We ran r2SCAN+rVV10 on the etch step (*C)2(*CH)CH + HCl(g) → (*C)2(*CH)CCl + H2(g) (HCl replacing H) on diamond(100)-(2×1), with one H on each dimer atom (1.01 nm² cell) and found that its C-Cl distance at the transition state (a bond that the reaction forms) is 3.73 Å, its H-H distance at the transition state (a bond that the reaction forms) is 0.77 Å, its Cl-H distance at the transition state (a bond that the reaction breaks) is 2.17 Å, its C-H distance at the transition state (a bond that the reaction breaks) is 2.42 Å and its lower bound on the transition state's imaginary frequency is 417 cm-1.